At the LDA level, LiScS2 (P-3m1) (remark: doubtful: it includes the strain energy of another functional's geometry) shows an energy of formation of -1.91 eV/atom.

According to GGA-PBEsol, K2Li4PSb (Pmm2) has an energy of formation of -0.54 eV/atom.